First-principles data

DFT-PBEsol gives TaSbO (space group C2/m, No. 12) a ΔE_f of -0.9 eV/atom.
DFT-PBEsol gives HgCd3S2Se2 (space group P3m1, No. 156) (+3% (0001) biaxial strain, out-of-plane dimension fixed) a ΔE vs. the undeformed cell of 16.66 meV/atom and a mean in-plane normal stress in the tension-positive convention of 3.329 GPa.
DFT-PBEsol gives Co3IrSi4 (space group R3) a ΔE_f of -0.7 eV/atom.
PBEsol+D3 gives ordered Ga0.75Al0.25N (space group P3m1, No. 156) ([0001] axis strained uniaxially by -1.6%) a conduction-band effective mass of 0.21 m0.
MACE-MPA-0 (machine-learned potential) predicts that CoCd (space group P-6m2) has a V/N of 16 Å³/atom.
DFT-r2SCAN predicts that EuPd2Sn2 (space group P4/nmm, No. 129) (remark: doubtful) has a density of states N(E) averaged over approximately E_F ± 0.2 eV of 0.839 states/eV per atom and a DOS spin polarization near E_F of 48.48 %.
DFT (LDA) gives NaNO2 (space group Imm2) (-3.6% biaxial strain in the (100) plane) a ΔE vs. the undeformed cell of 8.531 meV/atom and a mean in-plane normal stress in the tension-positive convention of -3.115 GPa.
rev-vdW-DF2 predicts that SnReS4 (space group P2/m, No. 10) has a ρ of 5.972 g/cc, an average distance from each atom to its closest neighbor of 2.426 angstrom, a cell parameter a of 5.425 angstrom, a cell length b of 3.386 angstrom, a unit cell dimension c of 6.568 angstrom and a lattice angle β of the conventional cell of 93.21 °.